DFT results

Calculations on the etch step I(g) → I (on its neighbour Si), with the surface's Si-Si (the named bond) parted, and Si-H formed (the first reaction of I• near the Si-Si dimer bond of (*Si)2(*SiH)SiI) on (2×1) Si(100) with H on every dimer atom, one each (1.18 nm² cell) with r2SCAN+rVV10 yield a length of the newly formed Si-I bond in the product of 2.47 angstrom.